Computed values

| Formula | Space group | Theory | Largest local moment [Bohr magnetons] | Saturation magnetisation μ_0M_s [T] | Absolute value of the spin polarization at EF [%] | min(E_non-FM) − EFM [meV per magnetic atom] |
|---|---|---|---|---|---|---|
| Mn2SnBi2 | Ibam | DFT (r2SCAN) | 4.00 | 0.70 | 26 | 46.8 |